Q: What does r2SCAN+D3(BJ) give for MgIn<sub>2</sub>Se<sub>4</sub> (magnesium indium selenide) (R-3m)?
A: The computed band gap E<sub>g</sub> is 0.9 eV.